First-principles data

r2SCAN meta-GGA predicts that an O atom (bonded to 2 In and 1 Ga; 3.16 Å from the defect) at an O vacancy (charge +2; the missing O was bonded to 2 In, 1 Ga and 1 Zn; nearest metals In at 2.3 Å, In at 2.3 Å, Zn at 2.5 Å, Ga at 2.9 Å and Ga at 3.2 Å) in non-crystalline InGaZnO4 (remark: not checked against measurements; a learned potential made the glass; without the cell's charged background, about 0.2 eV higher per unit of positive charge; with the core hole its sign may differ) has an O 1s binding energy shift without final-state effects, relative to the O average in the defect-free film of 0.01 eV and an initial-state ΔBE(O 1s) vs. the same atom without the defect of 0.17 eV.